DFT results

Crystal  Space group  Case  Method  Result
In3AlSb4  C2  neutral Al vacancy, 48-atom cell, from the pure elements  PET-OMat-S (machine-learned potential)  formation energy 1.96 eV
AgCu₃  R3̄m, No. 166  -  r2SCAN  volume 13.1 Å³/atom